DFT results

DFT-r2SCAN predicts that Ti<sub>2</sub>NbSb in P4<sub>2</sub>/mmc, no. 131 has a largest atomic moment of 0.59 μB, a magnetisation of 0.28 T, a size of the spin polarisation at Fermi level of 29 % and a lead of parallel spins over the best other order of 10 meV per magnetic atom.
DFT-r2SCAN gives Gd<sub>3</sub>In<sub>5</sub>O<sub>12</sub> in P-3m1, no. 164 a formation energy of -2.43 eV per atom.
DFT-r2SCAN gives the (111) face of Ga<sub>8</sub>PbAs<sub>6</sub>Te in F-43m, no. 216 a surface energy of 0.53 J/m².
r²SCAN+U predicts that YNiNbO5 in P1 has a magnetic moment of 0.00 μB per atom.
DFT-r2SCAN gives NaTcO(AsO<sub>4</sub>) in C2/c, no. 15 a density of 4.67 g/cm³, an energy above competing phases of -21 meV/atom and a cohesive energy of 4.72 eV/atom.
DFT-PBEsol predicts that TiMoBe<sub>4</sub> in P6<sub>3</sub>/mmc, no. 194 has a formation energy of -0.24 eV per atom.
the RPA on formation and cohesion (on r²SCAN's orbitals) gives rock-salt strontium telluride in Fm-3m, no. 225 a formation energy by the RPA of -2.02 eV per atom and a cohesive energy by the RPA of 3.90 eV per atom. When it is measured, the cohesive energy is 165 kcal/mol.
r²SCAN+rVV10 predicts that Cr<sub>4</sub>Sb<sub>2</sub>P<sub>3</sub> in P-1, no. 2 has a largest atomic moment of 2.71 μB, a magnetisation of 0.00 T, a size of the spin polarisation at Fermi level of 0.00 % and a lead of parallel spins over the best other order of -84 meV per magnetic atom.